LC-ωPBE-D3(BJ)/SMD//B3LYP-D4 run on Ge-O bond rupture in the SiGe-oxide model cluster Ge(OH)3-OSiH3 by the F⁻ anion in aqueous media, with 3 extra explicit water molecules and 1 M etchant, via an associative route (remark: this method missed its lab check; the change with temperature is unreliable) finished: common logarithm of the transition-state theory (TST) rate per bond per second in 1 molar etchant at 80 °C = 1.6
PBE0-D3(BJ)/SMD//B3LYP-D4 run on HO2⁻-induced Si–Ge scission in SiH2(GeH3)-GeH3 (a cluster mimicking SiGe) in aqueous medium via a pathway that preserves the reagent's O–O bond, with 3 extra explicit water molecules and 1 M etchant, via an associative route (remark: this method missed its lab check; the change with temperature is unreliable; ωB97M-V's barriers for Ge and SiGe are far above those from measured etch rates) finished: common logarithm of the transition-state theory (TST) rate per bond per second in 1 molar etchant at 80 °C = 4.5
ωB97M-V/C-PCM//B3LYP-D4 run on aqueous-phase oxidation of the silicon–hydrogen bond in SiH2F-H by peroxyacetic acid, 3 more waters included explicitly, 1 mol dm⁻³ etchant, oxidation proceeds stepwise (remark: this method missed its lab check; the change with temperature is unreliable) finished: common logarithm of the transition-state theory (TST) rate per bond per second in 1 molar etchant at 80 °C = -2.9
r2SCAN-D4/SMD//B3LYP-D4 run on splitting of Hf(OH)3-OHf(OH)3 (model cluster for HfO2) at its Hf–O bond by the HF2⁻ anion together with the NH4⁺ cation in aqueous medium, route starting with metal binding of the new group, in 1 M pre-associated etchant with 3 extra explicit solvent waters (remark: this method missed its lab check; the change with temperature is unreliable; the metal has fewer neighbors than in many solids, so may react far more easily than its film; the metal may hold too few waters; ωB97M-V's barriers on metals are below measured ones; forms with a further bridge, which can be much lower, were left out) finished: log10 of the per-bond transition state theory rate in s⁻¹ at 80 °C with 1 M preformed etchant complex = 1.0
ωB97M-V/C-PCM//B3LYP-D4 run on the aqueous cleavage of the Si-N bond of Si(NH2)2F-NHSiH3 (a cluster model of silicon nitride) by HCl, 3 further explicit waters, etchant at 1 mol/L, its parts already together, associative path (remark: this method missed its lab check; the change with temperature is unreliable; probably overstates the barrier, as another protonated group would leave first; ωB97M-V's Si-N barriers are far below those from measured etch rates) finished: log10 of the per-bond transition state theory rate in s⁻¹ at 80 °C with 1 M preformed etchant complex = -3.9
LC-ωPBE-D3(BJ)/SMD//B3LYP-D4 run on Zr–O hydrolysis (cluster: ZrF3-OZr(OH)3, model for: ZrO2, reagent and solvent: water), pure-water hydrolysis, 3 explicit water molecules added (remark: this method missed its lab check; the change with temperature is unreliable; the metal has fewer neighbors than in many solids, so may react far more easily than its film; the metal may hold too few waters; ωB97M-V's barriers on metals are below measured ones; forms with a further bridge, which can be much lower, were left out) finished: per-bond log10 TST rate (rate in s⁻¹) in water alone at T = 80 °C = 5.7, per-bond log10 TST rate (rate in s⁻¹) in water alone at T = 160 °C = 6.9
r2SCAN-D4/SMD//B3LYP-D4 run on aqueous cleavage of the Si-Si bond of Si(NH2)3-SiH3 (a cluster model of silicon-rich nitride) by HF, with 3 extra explicit water molecules and 1 M etchant, via an associative route (remark: this method missed its lab check; the change with temperature is unreliable; probably overstates the barrier, as another protonated group would leave first) finished: common logarithm of the transition-state theory (TST) rate per bond per second in 1 molar etchant at 80 °C = 2.9
PBE0-D3(BJ)/SMD//B3LYP-D4 run on Nb–O hydrolysis (cluster: NbO(OH)2-ONbO(OH)2, model for: Nb2O5, reagent and solvent: water), pure-water hydrolysis, 3 explicit water molecules added (remark: this method missed its lab check; the change with temperature is unreliable; the metal has fewer neighbors than in many solids, so may react far more easily than its film; the metal may hold too few waters; ωB97M-V's barriers on metals are below measured ones; forms with a further bridge, which can be much lower, were left out) finished: per-bond log10 TST rate (rate in s⁻¹) in water alone at T = 80 °C = 6.5, per-bond log10 TST rate (rate in s⁻¹) in water alone at T = 160 °C = 6.0